Compound	Space group	Case	Functional	Remark	Result	experiment
monoclinic Ti4NbN5	C2/m	-	GFN1-xTB (tight binding)	-	wavenumber of the lowest-lying optical phonon at the Brillouin zone centre (negative if imaginary) 117.8 1/cm	-
tetragonal nickel monoaluminide	P4/mmm	at the lattice parameters of TiAl	PBE	-	wavenumber of the lowest-lying optical phonon at the Brillouin zone centre (negative if imaginary) 36.48 1/cm	-
FeB-type titanium monosilicide	-	ε = +3% along [010], all other strain components zero	r2SCAN	-	wavenumber of the lowest-lying optical phonon at the Brillouin zone centre (negative if imaginary) 172.5 1/cm	-
orthorhombic Sn2GeSiO8	Cmm2	biaxially strained by -1.5% in the (010) plane	PBE	-	wavenumber of the lowest-lying optical phonon at the Brillouin zone centre (negative if imaginary) 125.3 1/cm	-
rhombohedral MgGa2Sb2	R-3m	-	WC	-	wavenumber of the lowest-lying optical phonon at the Brillouin zone centre (negative if imaginary) 53.51 1/cm	-
wurtzite InAs	P63mc	-	PBE+D3	-	wavenumber of the lowest-lying optical phonon at the Brillouin zone centre (negative if imaginary) 36.81 1/cm	-
HfO2	-	sheet, -1.2% biaxial strain in its plane	PET-MAD-S 1.6 (machine-learned potential)	-	wavenumber of the lowest-lying optical phonon at the Brillouin zone centre (negative if imaginary) 291.2 1/cm	-
trigonal InSc2AlN4	P3m1	-	PET-OMAD-S (machine-learned potential)	-	wavenumber of the lowest-lying optical phonon at the Brillouin zone centre (negative if imaginary) 80.87 1/cm	-
hexagonal Ba2Ag2CS	P-6m2	-	revPBE+D3(BJ)	-	wavenumber of the lowest-lying optical phonon at the Brillouin zone centre (negative if imaginary) 62.85 1/cm	-
rhombohedral InGaMgO4	R3m	biaxially strained by +1.5% in the (0001) plane	PBEsol	-	wavenumber of the lowest-lying optical phonon at the Brillouin zone centre (negative if imaginary) 99.26 1/cm; mean electronic dielectric constant ε_∞ 4.072; long-wavelength refractive index n_∞ averaged over polarisation directions 2.018; refractive index difference n_e − n_o -0.064	-
InB2N2P	P3m1	-	PBEsol	-	wavenumber of the lowest-lying optical phonon at the Brillouin zone centre (negative if imaginary) 118.4 1/cm	-
Li3NbS4	P-43m	+0.75% biaxial strain in the (001) plane	PBEsol	-	wavenumber of the lowest-lying optical phonon at the Brillouin zone centre (negative if imaginary) 86.55 1/cm	-
wurtzite copper(I) chloride	P6_3mc	-	GFN1-xTB (tight binding)	-	wavenumber of the lowest-lying optical phonon at the Brillouin zone centre (negative if imaginary) 50.84 1/cm	-
hexagonal GaBNP	P-6m2	biaxially strained by +1% in the (0001) plane	PET-OMat-S+D3(BJ) (machine-learned potential)	-	wavenumber of the lowest-lying optical phonon at the Brillouin zone centre (negative if imaginary) -58.88 1/cm	-
Zn2CdO3	Cmc21	+2% biaxial strain in the (001) plane	PBE	-	wavenumber of the lowest-lying optical phonon at the Brillouin zone centre (negative if imaginary) 76.83 1/cm	-
CuPt-ordered InGaSb2	R3m	-	r2SCAN	-	wavenumber of the lowest-lying optical phonon at the Brillouin zone centre (negative if imaginary) 38.32 1/cm	-
C	Fd-3m	+1.8% shear strain between [110] and [001]	PBEsol	-	wavenumber of the lowest-lying optical phonon at the Brillouin zone centre (negative if imaginary) 1286 1/cm; mean electronic dielectric constant ε_∞ 5.846; long-wavelength refractive index n_∞ averaged over polarisation directions 2.418	unstrained C (diamond, Fd-3m): electronic permittivity = 5.66 (square of optical refractive index), refractive index = 2.4 (visible)
hexagonal Zr3Cu4Pb2	P-62m	-	SevenNet-0 (machine-learned potential)	-	wavenumber of the lowest-lying optical phonon at the Brillouin zone centre (negative if imaginary) -48.80 1/cm	-
cubic aluminum fluoride	-	-	PBE	-	wavenumber of the lowest-lying optical phonon at the Brillouin zone centre (negative if imaginary) 221.3 1/cm	-
SiGe	P21/m	+2.4% biaxial strain in the (001) plane	PBE	-	wavenumber of the lowest-lying optical phonon at the Brillouin zone centre (negative if imaginary) 81.99 1/cm	-
orthorhombic HfNb5Ti4Si6	Amm2	-	SevenNet-l3i5 (machine-learned potential)	-	wavenumber of the lowest-lying optical phonon at the Brillouin zone centre (negative if imaginary) 72.08 1/cm	-
tetragonal Ti2Ru4IrAl3	P4mm	-	SevenNet-0 (machine-learned potential)	-	wavenumber of the lowest-lying optical phonon at the Brillouin zone centre (negative if imaginary) 54.95 1/cm	-
tetragonal AgInHf2O6	P4/mmm	-	SevenNet-l3i5 (machine-learned potential)	-	wavenumber of the lowest-lying optical phonon at the Brillouin zone centre (negative if imaginary) -186.8 1/cm	-
monoclinic Mo4SSe6Te	Pm	-	GFN1-xTB (tight binding)	doubtful: it relaxed to a cell whose proportions differ from the given one's by over 8%	wavenumber of the lowest-lying optical phonon at the Brillouin zone centre (negative if imaginary) 27.03 1/cm	-